First-principles data

## FeCo$_2$Ni$_2$Zn (space group P4/mmm)
DFT (r2SCAN) results
crystallographic density D$_x$: 8.71 g/cm³
ΔE vs. competing phases: 78 meV per atom
cohesive energy: 4.24 eV per atom
DOS at E$_F$: 0.65 per eV per atom

## Li$_6$SrCa$_3$P$_2$N$_8$ (space group P2$_1$/c)
HSEsol results
average volume per atom: 11.9 Å³/atom

## Ti2W (space group P-3m1)
DFT (r2SCAN) results
bulk modulus B$_0$: 165 GPa

## Sr$_6$CaZr(BO$_3$)$_6$ (space group R-3)
r2SCAN+rVV10 results
rigidity modulus: 43 GPa
E-modulus: 110 GPa

## Nb$_2$Ag$_2$Hg$_7$Pb$_5$S$_4$ (space group P3m1)
DFT (PBEsol) results
average volume per atom: 22.6 Å³/atom

## Y$_3$Pd$_4$(10-10) slab (space group R-3)
DFT (r2SCAN) results
specific surface energy: 1.23 J m⁻²

## Ba6Ti3Te2O18 (space group R-3m), (0001) surface
DFT (r2SCAN) results
valence band maximum below the vacuum level: 4.88 eV

## ZrAl$_{26}$B$_{54}$ (space group P6/mmm)
DFT (r2SCAN) results
crystallographic density D$_x$: 3.30 g/cm³
ΔE vs. competing phases: 34 meV per atom
cohesive energy: 5.42 eV per atom
DOS at E$_F$: 0.14 per eV per atom